First-principles data

Formula & Symmetry & Method & E$_{f}$ [eV atom⁻¹] & observed \\
\hline
rhombohedral antimony(III) iodide & #148 & BEEF-vdW & -0.36 & formation enthalpy = -100 kJ/mol (BiI3 type) \\
ZrGeO4 & I41/a & HSEsol & -2.77 & - \\